DFT results

compound; symmetry; case; theory; remark; substitutional energy [eV]
Mg3Sc3CuGe2; P31m; Ga substituting for Ge, 1 in 6; MACE-MPA-0 (machine-learned potential); -; 0.55
Ni3GeS2Se2; No. 5; copper-on-nickel substitution (site 2 of 2), substituted fraction x = 1/12; DFT (PBEsol); -; 0.15
Ga5IrU; No. 123; aluminum-on-gallium substitution (12-fold site), substituted fraction x = 1/20; HSE06 hybrid DFT; -; 0.07
Ga3In3N5As; No. 8; sulfur-on-nitrogen substitution (site 4 of 5), substituted fraction x = 1/15; HSE06 hybrid DFT; doubtful: it includes the strain energy of another functional's geometry; -1.43
Al2CuNi; No. 225; zinc-on-aluminum substitution, substituted fraction x = 1/16; SOGGA; -; 0.45
H2Cu3O2F4; P21/c; N substituting for O, 1 in 8; r2SCAN+rVV10; "not the ground state; doubtful: it includes the strain energy of another functional's geometry"; 3.65
AgTl2I3; R-3; Cl substituting for I (1-fold site), 1 in 18; MACE-MPA-0 (machine-learned potential); -; -0.47
beta-Ga2Se3; Cc; In substituting for Ga (site 2 of 2), 1 in 12; DFT-LDA; doubtful: it includes the strain energy of another functional's geometry; 0.26